DFT results

optB88-vdW//rev-vdW-DF2 run on Langmuir–Hinshelwood step NH₃* + F* → NH₂* + HF* on the (110) surface of Mo precovered with 10.7 F per nm², 1.12 nm² cell (remark: the same calculation in rev-vdW-DF2 missed its lab check on clean surfaces' barriers; an adsorbed state may be short-lived; the layer has a lower arrangement that the search missed; the layer rearranges into a higher form than its reference, and a lower one may exist) finished: activation energy of the reverse reaction from the separately adsorbed products = 0.40 eV